r2SCAN+rVV10 with HSE06 band edges gives Li incorporated on the Cd sublattice (Li_Cd) in CdSe4Zn3 [Amm2, No. 38] (in the growth limit that most favours this defect) a defect formation energy at the valence band maximum (q = +1) of 1.24 eV, a defect formation energy at the valence band maximum (q = 0) of 0.90 eV and a defect formation energy at the valence band maximum (q = -1) of 0.96 eV.
r²SCAN predicts that a neutral missing Mg atom (v_Mg) in F3Mg3N [Pm-3m, No. 221] (Mg-rich chemical potentials) has an unrelaxed defect formation energy of 6.88 eV and a net moment change of 2 Bohr magnetons.
DD-RSH-CAM gives a missing As atom (v_As) in zinc diarsenide [P43212, No. 96] (8b site (0.0, 0.98, 0.87)) a (+/0) level relative to the valence band maximum of 0.69 eV, a (+/0) level's depth below the conduction band minimum of 1.04 eV, a (0/-) level relative to the valence band maximum of 0.99 eV and a (0/-) level's depth below the conduction band minimum of 0.74 eV.
HSE predicts that a (011) slab of vanadium fluorophosphate [P-1, No. 2] (terminated by O over F and PO, from the bulk band edges) has an ionization potential (IP) of 8.8 eV.
r2SCAN+U gives a (100) slab of CaNiO9P2V [Pnma, No. 62] (terminated by half a plane of O over P, Ca, O, O, half a plane of O and V) a perpendicular relaxation of the outermost oxygen atoms away from the slab's central plane of -0.51 Å.
r²SCAN predicts that a (110) slab of IrO4Ru [Cmmm, No. 65] (terminated by O over Ru and, on the other side, terminated by O over Ir) has an average surface energy of 2.08 J m-2 and an average isotropic surface stress (positive = tensile) of 2.2 N/m.
r2SCAN+rVV10 gives magnesium hydroxychloride [P63mc, No. 186] a layer strain upon isolation from the bulk of 0.0 %, an interlayer distance in the bulk crystal of 5.13 Å and a shortest interatomic distance between layers of 2.61 Å.
RPA+ on r2SCAN's orbitals predicts that N migration by the interstitial mechanism in Cu2O (cuprite, charge +1, unpaired electrons: 2) (remark: r2SCAN's gap at that k-point is only 0.22 eV in one structure, and the RPA is unsure at small gaps; The program warned of lost_moment; this method missed its lab check) has a 3D migration barrier of 0.91 eV.